Relaxed structures from a DFT study of Al on Si's site in SiC (P63mc); 4H polytype

They can include metastable forms, forms that only their symmetry keeps from distorting, and reference structures, such as a clean host or a free molecule. Many lattices were held, and may come from another functional. Learned potentials proposed many of the starting structures, and made any amorphous part.

A supercell with the defect (1 Al, 48 C and 47 Si atoms, charge -1), relaxed in r2SCAN:
96
Lattice="9.2337 5.3311 0 -9.2337 5.3311 0 0 5.3311 10.0772" pbc="T T T"
Si -4.621 2.669 0.004
Si -1.542 2.666 0.001
Si 1.539 2.659 0.004
Si -6.145 5.336 0.012
Si -3.077 5.336 0.002
Si 0.002 5.328 0.001
Si 3.076 5.329 0.001
Si 6.155 5.336 0.001
Si 9.223 5.336 0.012
Si -4.613 7.997 0.001
Si -1.535 8 0.004
Si 1.539 7.984 0.012
C -1.55 2.675 1.891
C 1.539 2.659 1.893
C -3.064 5.334 1.892
C -0.004 5.315 1.892
C 3.082 5.315 1.892
C 6.142 5.333 1.892
C -6.084 5.371 1.863
C 1.539 7.914 1.863
C -4.606 8.007 1.891
C -1.535 7.998 1.892
C 4.612 7.998 1.892
C -0.072 10.701 1.863
Si -0.013 1.767 2.512
Si -1.538 4.441 2.518
Si 1.54 4.434 2.518
Si 4.618 4.441 2.518
Si -4.617 4.457 2.511
Si -6.142 7.098 2.511
Si -3.071 7.11 2.517
Si 0.014 7.099 2.511
Si 3.064 7.1 2.511
Si 6.151 7.11 2.518
Si -1.537 9.788 2.511
Al 1.539 9.773 2.523
C -1.538 4.442 4.416
C 1.54 4.44 4.415
C -6.153 7.105 4.414
C -3.076 7.108 4.414
C 0.003 7.106 4.414
C 3.077 7.106 4.414
C 6.156 7.108 4.414
C -4.616 9.773 4.416
C -1.537 9.775 4.412
C 4.617 9.775 4.413
C -0.001 12.436 4.415
C 1.54 9.773 4.503
Si -3.081 5.331 5.035
Si 0.002 5.333 5.038
Si 3.077 5.333 5.038
Si -7.694 7.993 5.034
Si -4.618 7.995 5.037
Si -1.535 8 5.031
Si 1.539 8.009 5.047
Si 4.614 8 5.031
Si 7.697 7.995 5.037
Si -3.074 10.662 5.035
Si 0.011 10.655 5.046
Si 3.068 10.655 5.046
C -0.001 5.33 6.927
C -4.616 7.998 6.927
C -1.539 7.999 6.922
C 1.538 7.986 6.941
C 4.616 7.999 6.922
C -6.156 10.662 6.928
C -3.077 10.664 6.924
C -0.01 10.666 6.938
C 3.087 10.666 6.938
C 6.154 10.664 6.924
C -1.54 13.329 6.928
C 1.538 13.326 6.926
Si -1.542 6.224 7.553
Si 1.538 6.218 7.568
Si -6.158 8.886 7.562
Si -3.079 8.888 7.556
Si 0 8.886 7.56
Si 3.076 8.886 7.56
Si 6.154 8.888 7.556
Si 1.538 11.547 7.557
Si -4.616 11.555 7.553
Si -1.541 11.553 7.563
Si 4.616 11.554 7.563
Si 0 14.217 7.562
C -1.547 6.226 9.439
C 1.538 11.543 9.442
C -4.61 11.557 9.439
C 1.538 6.216 9.459
C -6.158 8.887 9.454
C -3.08 8.89 9.452
C -0.002 8.883 9.455
C 3.079 8.883 9.455
C 6.157 8.89 9.452
C -1.539 11.554 9.457
C 4.616 11.554 9.457
C 0 14.218 9.454

A supercell with the defect (1 Al, 48 C and 47 Si atoms, charge -1), relaxed in HSE06:
96
Lattice="9.2337 5.3311 0 -9.2337 5.3311 0 0 5.3311 10.0772" pbc="T T T"
Si -4.621 2.669 0.004
Si -1.542 2.666 0.001
Si 1.539 2.659 0.003
Si -6.145 5.337 0.011
Si -3.077 5.336 0.001
Si 0.002 5.329 0.001
Si 3.076 5.329 0.001
Si 6.155 5.336 0.001
Si 9.223 5.336 0.011
Si -4.613 7.997 0.001
Si -1.535 8 0.003
Si 1.539 7.984 0.011
C -1.55 2.676 1.892
C 1.539 2.659 1.893
C -3.064 5.334 1.892
C -0.004 5.314 1.892
C 3.082 5.315 1.892
C 6.141 5.333 1.892
C -6.082 5.372 1.862
C 1.539 7.912 1.863
C -4.605 8.007 1.892
C -1.535 7.998 1.892
C 4.613 7.998 1.893
C -0.074 10.703 1.863
Si -0.013 1.768 2.512
Si -1.538 4.441 2.519
Si 1.54 4.434 2.518
Si 4.618 4.441 2.519
Si -4.617 4.457 2.511
Si -6.141 7.099 2.511
Si -3.072 7.11 2.518
Si 0.014 7.098 2.511
Si 3.065 7.099 2.512
Si 6.151 7.11 2.518
Si -1.538 9.788 2.511
Al 1.539 9.773 2.524
C -1.538 4.441 4.417
C 1.54 4.44 4.415
C -6.153 7.105 4.415
C -3.076 7.108 4.415
C 0.003 7.106 4.414
C 3.077 7.106 4.415
C 6.156 7.107 4.415
C -4.616 9.772 4.417
C -1.537 9.775 4.413
C 4.617 9.775 4.413
C -0.001 12.436 4.415
C 1.54 9.772 4.506
Si -3.081 5.33 5.035
Si 0.002 5.333 5.037
Si 3.077 5.333 5.038
Si -7.694 7.992 5.034
Si -4.618 7.995 5.037
Si -1.535 8 5.031
Si 1.539 8.008 5.047
Si 4.614 8 5.031
Si 7.697 7.995 5.037
Si -3.074 10.661 5.035
Si 0.01 10.655 5.046
Si 3.069 10.655 5.046
C -0.001 5.33 6.928
C -4.616 7.998 6.928
C -1.539 7.999 6.922
C 1.538 7.986 6.941
C 4.616 7.999 6.922
C -6.156 10.661 6.928
C -3.078 10.664 6.924
C -0.011 10.666 6.938
C 3.088 10.666 6.939
C 6.154 10.664 6.925
C -1.54 13.329 6.928
C 1.538 13.326 6.926
Si -1.542 6.224 7.553
Si 1.538 6.217 7.568
Si -6.158 8.886 7.562
Si -3.079 8.888 7.556
Si 0 8.886 7.56
Si 3.076 8.886 7.56
Si 6.154 8.888 7.556
Si 1.538 11.546 7.556
Si -4.616 11.555 7.553
Si -1.541 11.554 7.563
Si 4.617 11.554 7.563
Si 0 14.217 7.561
C -1.547 6.227 9.439
C 1.538 11.543 9.442
C -4.61 11.558 9.439
C 1.538 6.216 9.459
C -6.158 8.887 9.454
C -3.08 8.89 9.452
C -0.002 8.883 9.455
C 3.079 8.883 9.455
C 6.157 8.89 9.452
C -1.539 11.554 9.457
C 4.616 11.555 9.457
C 0 14.218 9.454

A supercell with the defect (1 Al, 48 C and 47 Si atoms, charge -1), relaxed in PBEsol:
96
Lattice="9.2337 5.3311 0 -9.2337 5.3311 0 0 5.3311 10.0772" pbc="T T T"
Si -4.62 2.669 0.004
Si -1.542 2.666 0.001
Si 1.539 2.659 0.003
Si -6.145 5.336 0.011
Si -3.078 5.336 0.002
Si 0.002 5.329 0.001
Si 3.076 5.329 0.001
Si 6.156 5.336 0.002
Si 9.223 5.336 0.01
Si -4.613 7.997 0.001
Si -1.535 8 0.004
Si 1.539 7.985 0.01
C -1.549 2.675 1.892
C 1.539 2.659 1.893
C -3.064 5.333 1.893
C -0.004 5.314 1.892
C 3.082 5.315 1.892
C 6.142 5.333 1.892
C -6.083 5.371 1.863
C 1.539 7.913 1.863
C -4.606 8.007 1.892
C -1.535 7.998 1.893
C 4.613 7.998 1.893
C -0.073 10.702 1.863
Si -0.012 1.768 2.512
Si -1.538 4.441 2.519
Si 1.54 4.434 2.518
Si 4.618 4.441 2.519
Si -4.616 4.456 2.512
Si -6.142 7.1 2.512
Si -3.072 7.11 2.518
Si 0.013 7.098 2.512
Si 3.066 7.099 2.512
Si 6.152 7.11 2.518
Si -1.538 9.786 2.512
Al 1.539 9.773 2.524
C -1.538 4.441 4.416
C 1.54 4.44 4.415
C -6.153 7.106 4.414
C -3.076 7.108 4.414
C 0.003 7.106 4.414
C 3.077 7.106 4.414
C 6.157 7.108 4.414
C -4.616 9.773 4.416
C -1.537 9.775 4.412
C 4.618 9.775 4.412
C -0.001 12.436 4.414
C 1.54 9.773 4.504
Si -3.081 5.331 5.035
Si 0.002 5.333 5.038
Si 3.077 5.333 5.038
Si -7.694 7.993 5.034
Si -4.618 7.995 5.037
Si -1.535 8 5.031
Si 1.539 8.007 5.047
Si 4.614 8 5.031
Si 7.697 7.995 5.037
Si -3.074 10.662 5.035
Si 0.01 10.656 5.046
Si 3.07 10.656 5.046
C -0.001 5.33 6.927
C -4.616 7.998 6.928
C -1.539 7.999 6.922
C 1.538 7.986 6.941
C 4.616 7.999 6.922
C -6.157 10.661 6.927
C -3.078 10.664 6.924
C -0.011 10.666 6.938
C 3.088 10.666 6.938
C 6.154 10.664 6.924
C -1.541 13.329 6.928
C 1.538 13.326 6.925
Si -1.542 6.224 7.552
Si 1.538 6.217 7.568
Si -6.158 8.886 7.561
Si -3.079 8.888 7.557
Si 0 8.887 7.559
Si 3.075 8.887 7.559
Si 6.154 8.889 7.557
Si 1.538 11.546 7.555
Si -4.616 11.555 7.553
Si -1.542 11.554 7.564
Si 4.617 11.554 7.564
Si 0 14.217 7.561
C -1.547 6.226 9.438
C 1.538 11.543 9.441
C -4.61 11.557 9.439
C 1.538 6.215 9.459
C -6.158 8.887 9.454
C -3.08 8.89 9.452
C -0.002 8.883 9.455
C 3.079 8.883 9.455
C 6.157 8.89 9.452
C -1.54 11.554 9.457
C 4.616 11.555 9.458
C 0.001 14.218 9.454

A supercell with the defect (1 Al, 48 C and 47 Si atoms, charge -1), relaxed in RPBE:
96
Lattice="9.2337 5.3311 0 -9.2337 5.3311 0 0 5.3311 10.0772" pbc="T T T"
Si -4.621 2.669 0.004
Si -1.542 2.666 0.001
Si 1.539 2.659 0.003
Si -6.145 5.336 0.011
Si -3.078 5.336 0.002
Si 0.002 5.329 0.001
Si 3.076 5.329 0.001
Si 6.156 5.336 0.002
Si 9.223 5.336 0.011
Si -4.613 7.997 0.001
Si -1.535 8 0.004
Si 1.539 7.985 0.01
C -1.549 2.675 1.892
C 1.539 2.659 1.893
C -3.064 5.333 1.893
C -0.004 5.314 1.892
C 3.082 5.315 1.892
C 6.142 5.333 1.892
C -6.084 5.371 1.863
C 1.539 7.914 1.864
C -4.606 8.007 1.892
C -1.535 7.998 1.893
C 4.613 7.998 1.893
C -0.072 10.701 1.864
Si -0.012 1.768 2.512
Si -1.538 4.441 2.519
Si 1.54 4.434 2.518
Si 4.618 4.441 2.519
Si -4.617 4.456 2.512
Si -6.142 7.099 2.512
Si -3.072 7.11 2.518
Si 0.013 7.099 2.512
Si 3.065 7.099 2.512
Si 6.152 7.11 2.518
Si -1.538 9.787 2.512
Al 1.539 9.773 2.524
C -1.538 4.441 4.416
C 1.54 4.44 4.415
C -6.153 7.105 4.414
C -3.076 7.108 4.414
C 0.003 7.106 4.414
C 3.077 7.106 4.414
C 6.156 7.108 4.414
C -4.616 9.773 4.416
C -1.537 9.775 4.412
C 4.617 9.775 4.412
C -0.001 12.436 4.414
C 1.54 9.773 4.503
Si -3.081 5.331 5.035
Si 0.002 5.333 5.037
Si 3.077 5.333 5.038
Si -7.694 7.993 5.034
Si -4.618 7.995 5.037
Si -1.535 8 5.031
Si 1.539 8.008 5.046
Si 4.614 8 5.031
Si 7.697 7.995 5.037
Si -3.074 10.662 5.035
Si 0.01 10.656 5.045
Si 3.069 10.656 5.046
C -0.001 5.33 6.927
C -4.616 7.998 6.928
C -1.539 7.999 6.922
C 1.538 7.986 6.941
C 4.616 7.999 6.922
C -6.157 10.661 6.928
C -3.078 10.664 6.924
C -0.011 10.666 6.938
C 3.088 10.666 6.938
C 6.154 10.664 6.925
C -1.541 13.329 6.928
C 1.538 13.326 6.925
Si -1.542 6.224 7.553
Si 1.538 6.217 7.568
Si -6.158 8.886 7.562
Si -3.079 8.888 7.557
Si 0 8.886 7.56
Si 3.075 8.887 7.56
Si 6.154 8.888 7.557
Si 1.538 11.546 7.556
Si -4.616 11.555 7.553
Si -1.541 11.554 7.564
Si 4.617 11.554 7.564
Si 0 14.217 7.561
C -1.547 6.226 9.438
C 1.538 11.543 9.441
C -4.61 11.557 9.439
C 1.538 6.215 9.458
C -6.158 8.887 9.454
C -3.08 8.89 9.452
C -0.002 8.883 9.455
C 3.079 8.883 9.455
C 6.157 8.89 9.452
C -1.54 11.554 9.457
C 4.616 11.555 9.457
C 0.001 14.218 9.454
